formula	case	theory	remark	result
outward diffusion of F at the Si-terminated PtSi(011) surface	axes b < a < c, 1.3 F atoms/nm², from its most stable site up to 2.37 Å deep to that on the surface	rev-vdW-DF2 + harmonic transition-state theory	not checked against measurements; the saddle leads to a state with a displaced host atom	log10 of the rate constant in s⁻¹ (200 °C) 0.9; log10 of the rate constant in s⁻¹ (300 °C) 2.9; log10 of the rate constant in s⁻¹ (400 °C) 4.4
outward diffusion of N at the Ru(10-10) surface	the most weakly bound atom of an adsorbed layer of 4.3 N atoms/nm² (3 per cell), with the others left on the surface, from its most stable site 2.15 to 4.3 Å deep to that up to 2.15 Å deep	RPBE + harmonic transition-state theory on rescaled rev-vdW-DF2 geometries and vibrations	not checked against measurements	log10 of the rate constant in s⁻¹ (200 °C) -0.2; log10 of the rate constant in s⁻¹ (300 °C) 2.1; log10 of the rate constant in s⁻¹ (400 °C) 3.7
out-diffusion of C at the δ-Ni2Si(100) surface terminated by Ni	axes b < a < c, 1.9 C atoms/nm², from its most stable site 2.15 to 4.3 Å deep to that up to 2.15 Å deep	RPBE + harmonic transition-state theory on rescaled rev-vdW-DF2 geometries and vibrations	not checked against measurements; the saddle leads to a state with a displaced host atom	log10 of the rate constant in s⁻¹ (200 °C) 7.1; log10 of the rate constant in s⁻¹ (300 °C) 8.2; log10 of the rate constant in s⁻¹ (400 °C) 8.9
outward P diffusion at Al3Sc(111) (Al/Sc termination)	1.1 P atoms/nm², from its most stable site up to 2.15 Å deep to that on the surface	RPBE + harmonic transition-state theory on rescaled rev-vdW-DF2 geometries and vibrations	not checked against measurements; a host atom moved far off its site; metastable, as a structure with a displaced host atom lies over 1 eV lower; the saddle leads to a state with a displaced host atom	log10 of the rate constant in s⁻¹ (200 °C) 11.6; log10 of the rate constant in s⁻¹ (300 °C) 11.8; log10 of the rate constant in s⁻¹ (400 °C) 12.0
inward hopping of Cl atoms at the NiAl(110) surface with Al/Ni termination	1.4 Cl atoms/nm², from its most stable site on the surface to that 2.15 to 4.3 Å deep	RPBE + harmonic transition-state theory on rescaled rev-vdW-DF2 geometries and vibrations	not checked against measurements; the saddle leads to a state with a displaced host atom	log10 of the rate constant in s⁻¹ (200 °C) -59.5; log10 of the rate constant in s⁻¹ (300 °C) -47.1; log10 of the rate constant in s⁻¹ (400 °C) -38.3
outward diffusion of F at the stepped Rh(211) surface	the most weakly bound atom of an adsorbed layer of 5.6 F atoms/nm² (4 per cell), with the others left on the surface, from its most stable site up to 2.15 Å deep to that on the surface	rev-vdW-DF2 + harmonic transition-state theory	not checked against measurements; metastable, as a structure with a displaced host atom lies lower; the saddle leads to a state with a displaced host atom; almost no barrier, so only a formal rate	log10 of the rate constant in s⁻¹ (200 °C) 13.0; log10 of the rate constant in s⁻¹ (300 °C) 13.1; log10 of the rate constant in s⁻¹ (400 °C) 13.1
borosilicate glass with four B to 15 Si (modelled as Si30B8O72)	reaction Si-O + HCl → Si-Cl + H-O of one molecule with one Si-O bond, at one 1.63 Å bond picked for a low product, with the attacked Si bonded to 4 O, and the leaving O to 1 B and 1 Si at an angle of 137° to the bond	transition-state theory on r2SCAN+rVV10	not checked against measurements; the glass is a bond-switching model; may be several orders of magnitude too high; rough, as the saddle's unstable mode wasn't resolved; no tunnelling or back reaction	log10 of the rate constant in s⁻¹ (once the molecule is beside the bond, 25 °C) 4.6; log10 of the rate per bond in s⁻¹ (in equilibrium with the gas at 1 bar, 25 °C) -14.0
outward diffusion of N at the Al/Ru-terminated RuAl(110) surface	the most weakly bound atom of an adsorbed layer of 5.3 N atoms/nm² (4 per cell), with the others left on the surface, from its most stable site 2.15 to 4.3 Å deep to that up to 2.15 Å deep	rev-vdW-DF2 + harmonic transition-state theory	not checked against measurements	log10 of the rate constant in s⁻¹ (200 °C) -7.1; log10 of the rate constant in s⁻¹ (300 °C) -3.5; log10 of the rate constant in s⁻¹ (400 °C) -1.0